DFT results

We ran HSE06 ΔSCF on r2SCAN+rVV10 geometries on a surface Zr atom (bonded to 6 O, and to N of the adsorbate; 1.5 Å below the adsorbate-free surface's top heavy atom) beside reacted Hf(NEtMe)4 (turned into C12H33HfN4 (with H from the slab, on O and Zr)) on hydroxylated monoclinic ZrO2 (-111) facet with 4.5 μ-OH groups per nm² (adsorbed at a surface density of 0.75 × 10¹⁴ per cm²) (remark: its lab check passed, but had no case like this; other products may be lower; less sure for a transition metal in a compound) and found that its Zr 3d5/2 BE shift from the substrate signal is 0.15 eV.